monoclinic Al3PAsSb (space group Cm, monoclinic) by PBEsol (remark: doubtful) -> hole effective mass m_h* harmonically averaged over directions 0.402 mₑ
orthorhombic Ca-Au compound Ca2Au (space group Cmce, orthorhombic), +0.5% uniaxial strain along [100] by PBEsol (remark: without LO-TO splitting) -> highest Γ-point phonon frequency 178 cm^-1
cubic Ni-Hg compound Ni7Hg (space group Fm-3m, cubic) by optB88-vdW -> formation enthalpy 0.2 eV atom⁻¹
BaCoIn3 (space group Pm-3m), on the lattice of BaRuIn3 by HSE06 (remark: doubtful) -> net magnetization 0.4 Bohr magnetons per atom